We ran r2SCAN with HSE06 band edges on Mg on Sc's site in YSc2N3 (P-3m1) and found that its E(0/-) - E_VBM is 0.00 eV and its E_CBM - E(0/-) is 0.91 eV. When a nitrogen–nitrogen defect pair (NO–NO) in anatase TiO₂ is calculated with DFT (r2SCAN) (remark: a level of N_O–N_O may be missing), the E(4+/2+) - E_VBM is 1.79 eV and the E(2+/2-) - E_VBM is 2.16 eV. We ran hybrid DFT (HSE06) on a substitutional nitrogen impurity at the selenium site (NSe) in BeCd₄Se₅ (I-4) (site 8g at 0.09 0.82 0.78) and found that its E(+/-) - E_VBM is 0.35 eV and its E_CBM - E(+/-) is 1.63 eV. When a vacant mercury site (VHg) in HgAg₂I₄ (P-42m) is calculated with r2SCAN+rVV10 with HSE06 band edges (remark: further charges may be stable), the E(-/2-) - E_VBM is 1.31 eV and the E_CBM - E(-/2-) is 0.72 eV. When a substitutional cadmium impurity at the silver site (CdAg) in AgBO₂ (Cc) is calculated with r2SCAN with HSE06 band edges, the E(+/-) - E_VBM is 1.41 eV and the E_CBM - E(+/-) is 1.37 eV. We ran PBE0 on a nitrogen–vacancy defect pair (NO–VLa) in hexagonal La₂O₃ (P-3m1) (remark: N_O–v_La(+4) may not be converged) and found that its E(4+/2+) - E_VBM is 2.01 eV. When Pb on Ga's site in β-Ga2O3 (C2/m) (site 4i at 0.34 0 0.19) is calculated with DD-RSH-CAM (remark: further charges may be stable), the E(+/-) - E_VBM is 4.53 eV and the E_CBM - E(+/-) is 1.20 eV. We ran hybrid DFT (HSE06) on a substitutional nitrogen impurity at the oxygen site (NO) in sillenite Bi₁₂SiO₂₀ (site 8c at 0.2 0.2 0.2) (remark: further charges may be stable) and found that its E(3+/-) - E_VBM is 1.27 eV and its E_CBM - E(3+/-) is 2.34 eV. We ran r2SCAN with HSE06 band edges on Al on In's site in corundum-type In2O3 (R-3c) and found that its E(+/0) - E_VBM is 0.87 eV and its E_CBM - E(+/0) is 1.87 eV. When C on O's site in SiO2 (I-42d) is calculated with r2SCAN with HSE06 band edges, the E(-/2-) - E_VBM is 7.69 eV and the E_CBM - E(-/2-) is 0.02 eV. When a substitutional fluorine impurity at the oxygen site (FO) in ScBaRbSi₃O₉ (P2₁/c) (site 4e at 0.1 0.71 0.0) is calculated with DD-RSH-CAM, the E(+/-) - E_VBM is 6.92 eV and the E_CBM - E(+/-) is 1.79 eV. We ran DD-RSH-CAM on Mg on Sc's site in pyrochlore Sc2Si2O7 (Fd-3m) (remark: further charges may be stable) and found that its E(0/-) - E_VBM is 1.45 eV and its E_CBM - E(0/-) is 5.80 eV. We ran hybrid DFT (HSE06) on a substitutional niobium impurity at the hafnium site (NbHf) in ordered Hf₀.₇₅Ti₀.₂₅O₂ (I-42m) (site 4d at 0 0.5 0.25) and found that its E(+/0) - E_VBM is 3.77 eV, its E_CBM - E(+/0) is 1.39 eV, its E(0/-) - E_VBM is 4.31 eV and its E_CBM - E(0/-) is 0.84 eV. When a native selenium interstitial (Seᵢ) in ordered CdTe₀.₂₅Se₀.₇₅ (Pmm2) is calculated with r2SCAN+rVV10 with HSE06 band edges (remark: further charges may be stable), the E(2+/0) - E_VBM is 0.31 eV and the E_CBM - E(2+/0) is 0.98 eV. When Mg on Si's site in high-temperature clinoenstatite (MgSiO3) (C2/c) is calculated with r2SCAN with HSE06 band edges, the E(-/2-) - E_VBM is 3.21 eV and the E_CBM - E(-/2-) is 3.38 eV. When Sn on Ge's site next to a vacancy of Ge in zinc-blende SiGe (F-43m) (an ordered alloy) is calculated with hybrid DFT (HSE06) (remark: Sn_Ge–v_Ge(0) can rearrange into a lower defect; Sn_Ge–v_Ge(-1) can rearrange into a lower defect), the E(0/-) - E_VBM is 0.50 eV and the E_CBM - E(0/-) is 0.59 eV. We ran DFT (r2SCAN) on an aluminum–phosphorus defect pair (AlSi–PSi) in hafnon (HfSiO₄) and found that its E(+/0) - E_VBM is -0.10 eV. We ran DD-RSH-CAM on antisite mercury on the cadmium sublattice (HgCd) in ordered Hg₀.₅Cd₀.₅O (C2/m) (remark: The perfect crystal gains by a distortion that a defect or a carrier set off in another calculation, so it is probably unstable at 0 K, and these numbers are for the undistorted form) and found that its E(+/0) - E_VBM is 0.79 eV and its E_CBM - E(+/0) is 2.08 eV. We ran hybrid DFT (HSE06) on Sb on In's site in wurtzite InSb (P63mc) (remark: further charges may be stable) and found that its E(2+/+) - E_VBM is 0.22 eV and its E_CBM - E(2+/+) is 0.15 eV. We ran hybrid DFT (HSE06) on Zn vacancy in Sr2ZnPdO5 (Cmc21) and found that its E(-/2-) - E_VBM is 1.75 eV and its E_CBM - E(-/2-) is 0.17 eV. When a vacant tellurium site (VTe) in ordered CdTe₀.₇₅S₀.₂₅ (Pmm2) (site 1c at 0.5 0 0.27) is calculated with r2SCAN+rVV10 with HSE06 band edges (remark: further charges may be stable), the E(2+/0) - E_VBM is 0.80 eV and the E_CBM - E(2+/0) is 0.55 eV. When a substitutional zinc impurity at the scandium site (ZnSc) in ScI₃ (R-3) is calculated with r2SCAN+rVV10 with HSE06 band edges (remark: further charges may be stable), the E(0/-) - E_VBM is 0.78 eV and the E_CBM - E(0/-) is 2.26 eV. We ran hybrid DFT (HSE06) on interstitial S in ZnAl2S4 (Fd-3m) and found that its E(2+/+) - E_VBM is 0.26 eV, its E_CBM - E(2+/+) is 3.17 eV, its E(+/0) - E_VBM is 0.88 eV and its E_CBM - E(+/0) is 2.55 eV. When a vacant gallium site (VGa) in luzonite Ga₀.₇₅Al₀.₂₅As is calculated with r2SCAN with HSE06 band edges (remark: further charges may be stable), the E(2-/3-) - E_VBM is 0.98 eV and the E_CBM - E(2-/3-) is 0.68 eV. When an arsenic–hydrogen defect pair (As_N–Hᵢ) in hexagonal GaN is calculated with DFT (r2SCAN), the E(+/-) - E_VBM is 2.07 eV. We ran r2SCAN+rVV10 with HSE06 band edges on a vacant selenium site (VSe) in Ga₄CdSb₄Se (R3m) and found that its E(0/-) - E_VBM is 0.64 eV, its E_CBM - E(0/-) is 0.16 eV, its E(-/2-) - E_VBM is 0.65 eV and its E_CBM - E(-/2-) is 0.15 eV. We ran PBE0 on a carbon–germanium defect pair (CN–GeSi) in beta-Si₃N₄ (P6₃/m) (remark: some electrons of C_N–Ge_Si(-3) may be the host's own) and found that its E(-/3-) - E_VBM is 5.75 eV. We ran hybrid DFT (HSE06) on a substitutional silicon impurity at the aluminum site (SiAl) in Al₂GaAs₃ (Cc) (site 4a at 0.0 0.25 0.5) and found that its E(+/0) - E_VBM is 2.04 eV and its E_CBM - E(+/0) is 0.04 eV. When hydrogen in an interstitial position (Hᵢ) in Bi₂O₂Se (C2/c) is calculated with DD-RSH-CAM, the E(+/0) - E_VBM is 1.65 eV and the E_CBM - E(+/0) is 0.00 eV. When a vacant selenium site (VSe) in InMg₂LiSe₄ (Pmn2₁) (site 4b at 0.25 0.33 0.12) is calculated with DD-RSH-CAM (remark: further charges may be stable), the E(2+/0) - E_VBM is 2.03 eV and the E_CBM - E(2+/0) is 1.88 eV. When a substitutional nitrogen impurity at the oxygen site (NO) in BaOHBr (Pnma) is calculated with hybrid DFT (HSE06), the E(2+/+) - E_VBM is 1.44 eV, the E_CBM - E(2+/+) is 4.31 eV, the E(+/0) - E_VBM is 2.62 eV, the E_CBM - E(+/0) is 3.12 eV, the E(0/-) - E_VBM is 3.25 eV and the E_CBM - E(0/-) is 2.50 eV. When interstitial H in Ba13Sn8Si6As22 (I-42m) is calculated with hybrid DFT (HSE06), the E(+/-) - E_VBM is 0.80 eV and the E_CBM - E(+/-) is 0.38 eV.